Computed values

## an O dangling bond (backed by one Si) with added H near the interface of SiO2 on Si(001) (model 4), 7.4 Å into the amorphous SiO2 from interface 1
r2SCAN meta-GGA results
remark: one site in one model; shallow levels aren't counted; a lower structure may be missing
thermodynamically stable charge state across the entire band gap of Si: 0.00 e

## N dangling bond (back-bonded to two Si atoms) with added H near the Si4O5N2/Si(001) interface, z = 4.5 Å into amorphous Si4O5N2, with z = 0 at interface 2
r2SCAN meta-GGA results
remark: one site in one model; shallow levels aren't counted; a lower structure may be missing
thermodynamically stable charge state across the entire band gap of Si: 0.00 e